First-principles data

Compound	Space group	System	Functional	Calculated bandgap [eV]	measured
half-Heusler TiPdGe	-	-	r²SCAN0	1.7	-
SrAu2In5	C2/m	-	HSE03	0.0	-
InAlBP3	Cm, no. 8	-	HSE06	1.3	-
RuGa2	Fddd	-1% biaxial strain in the (100) plane	PBEsol	0.2	unstrained RuGa2 (Fddd): band gap = 0.42 eV
InGa2Al3P6	Pmm2, no. 25	-	r²SCAN	1.6	-
ordered Cd0.5Zn0.5S	R3m, no. 160	strained +3% in shear between [0001] and [11-20]	HSE06	2.4	-
MgCu2SnTe3Se	Cm	-	r²SCAN0	1.8	-
SrBi2ZrO6	R-3, no. 148	in the CaBi2ZrO6 lattice	HSE06	3.5	-
Be2SbN3	Cmc21, no. 36	-	PBEsol	1.7	-
NaLiCdTiO4	I-4, no. 82	+3% (001) biaxial strain, out-of-plane dimension fixed	LMBJ	5.3	-
YInS2	R-3m	on the lattice of ScInS2	r²SCAN	0.8	-
MgZn5S2Se4	Cm, no. 8	-1.5% uniaxial strain parallel to [001]	PBEsol	1.6	-
C3ClN	P21/m, no. 11	-	RS-DDH	6.7	-
MgHgS2	R-3m	at 2 GPa	GLLB-SC	2.9	-
ordered MgSe0.75Te0.25	Cm, no. 8	-1% uniaxial strain parallel to [010]	r²SCANh+SOC	3.0	-
AgCu2AuSn2	I4mm, no. 107	strained +3.6% in shear between [110] and [001]	HSE06	0.0	-
Y2ZnAl	Fm-3m, no. 225	-	LDA	0.0	-
Tl2PbI3Cl	Cm, no. 8	-	HSE06	3.0	-
scandium oxide	P63/mmc, no. 194	in the In2O3 lattice	DD-PBE0	5.2	unstrained Sc2O3 (Ia-3): band gap = 6.0 eV (approximate)
B11 TiAu	-	-	HSE12	0.0	-
In6AlAsSb6	Imm2, no. 44	-	HLE17	0.0	-
LaZn2HgSi	Fmm2	-	AM05	0.0	-
GaPGeS	P3m1	-	HSE06+D3(BJ)	1.3	-
CdGaAlSe3Te	P1, no. 1	in the CdInAlSe3Te lattice	evGW0@r²SCAN	2.8	-